DFT results

According to r2SCAN+rVV10, the 57Fe nuclear gamma resonance (NGR) spectrum of trigonal C6FeN6Sn2 [P-3, #147] has an isomer shift against α-iron (Fe) of -0.24 mm/s, a quadrupole splitting (Fe) of -0.13 mm/s, a field gradient Vzz (Fe) of -0.78 ×10²¹ V/m² and a field gradient's asymmetry (Fe) of 0.00.
At the r2SCAN level, the 57Fe nuclear gamma resonance (NGR) spectrum of cubic FeMnNbSi [F-43m, #216] shows an isomer shift against α-iron (Fe) of 0.15 mm/s and a quadrupole splitting (Fe) of 0.00 mm/s.
At the r2SCAN+rVV10 level, the 57Fe nuclear gamma resonance (NGR) spectrum of triclinic C16H14FeN2O4S [P-1, #2] shows an isomer shift against α-iron (Fe) of -0.16 mm/s, a quadrupole splitting (Fe) of 0.60 mm/s, a field gradient Vzz (Fe) of 3.19 ×10²¹ V/m² and a field gradient's asymmetry (Fe) of 0.91.
According to r2SCAN, the 57Fe nuclear gamma resonance (NGR) spectrum of monoclinic Cu2FeLa6 [P21/c, #14] has an isomer shift against α-iron (Fe) of -0.70 mm/s, a quadrupole splitting (Fe) of -0.75 mm/s, a field gradient Vzz (Fe) of -4.46 ×10²¹ V/m² and a field gradient's asymmetry (Fe) of 0.24.